First-principles data

When triclinic Ag₂CdSiS₂Se₂ (space group P1, No. 1) is calculated with HSE06, the directionally averaged hole effective mass (harmonic mean) is 1.001 m₀.
We ran HSE06 on the (110) surface of cubic RbKNaSb (space group F4̄3m, No. 216) (t_film = 14.4 Å) and found that its ionization energy is 2.40 eV.
When a (0001) film of NiCu2Al2 (about 10 Å thick (on the ordered crystal's own axes), with Mn for the outermost Al) is calculated with PBEsol, the average distance from each atom to its closest neighbor is 2.511 Å, the geometric thickness (center to center of the outermost atoms) is 7.952 Å and the nearest-neighbour separation between a substitutional atom and the host film is 2.559 Å.
We ran BEEF-vdW on the (111) surface of cubic HoIn₃ (space group Pm3̄m, No. 221) (t_film = 5.3 Å) (remark: doubtful: the average over energy may be far from the value at the Fermi level itself, and can even change the other way) and found that its mean density of states in a window of roughly ±0.2 eV centred on EF is 2.112 states/eV per atom.
We ran r²SCAN on Se-site As (site 2 of 2) in tetragonal ordered Rb₀.₅K₀.₅LiSe (space group P4mm, No. 99) (site fraction 1/8) and found that its a is 4.591 Å, its lattice constant c is 7.378 Å, its avg. dopant–NN distance (4 neighbors) is 2.671 Å and its relative variation of the volume per atom is 1.312 %.
We ran r²SCAN+SOC on orthorhombic Nb₅Ru₆Pd (space group Immm, No. 71) and found that its mean density of states in a window of roughly ±0.4 eV centred on EF is 0.702 states/eV per atom.
We ran SevenNet-0 (machine-learned potential) on Hf3Ni2Ge3 (space group Cmcm) and found that its bulk modulus is 151 GPa.
When orthorhombic PdCu₅Zn₆ (space group Cmmm, No. 65) is calculated with r²SCAN, the mean density of states in a window of roughly ±0.4 eV centred on EF is 0.265 states/eV per atom.
We ran HSE06 on N-site As in tetragonal Sc₂TiSnN (space group P4/mmm, No. 123) (site fraction 1/6) and found that its mean density of states in a window of roughly ±0.4 eV centred on EF is 0.636 states/eV per atom.
We ran LDA on tetragonal SnTe₃ (space group P4/mmm, No. 123) and found that its mean density of states in a window of roughly ±0.2 eV centred on EF is 0.469 states/eV per atom.
When the (11-20) surface of Ta2W (space group P-3m1) (9.1 Å film) is calculated with r²SCAN, the specific surface energy is 2.85 J m⁻².
We ran revPBE0 on monoclinic Sr₆SeTe₅ (space group C2/m, No. 12) and found that its calculated bandgap energy is 3.24 eV.
We ran PBEsol on IrPd2Zn5 (space group I4/mmm) and found that its mean density of states in a window of roughly ±0.2 eV centred on EF is 0.259 states/eV per atom, its Hill shear modulus is 62.78 GPa, its aggregate Young's modulus Y (VRH) is 167.4 GPa, its elastic stiffness coefficient c11 is 222.8 GPa, its elastic stiffness coefficient c12 is 137.8 GPa and its elastic stiffness coefficient c13 is 143.3 GPa.
We ran HSE06 on the (100) surface of tetragonal Cs₂SnCl₂At₂ (space group I4/mmm, No. 139) (t_film = 13.9 Å) and found that its CBM depth below vacuum is 2.65 eV.
When monoclinic YAgS₂ (space group C2, No. 5) is calculated with r²SCAN, the directionally averaged hole effective mass (harmonic mean) is 0.637 m₀.
When the (100) surface of tetragonal SrPtGa₃ (space group I4mm, No. 107) (t_film = 10.9 Å) is calculated with r²SCAN, the work function Φ is 3.83 eV.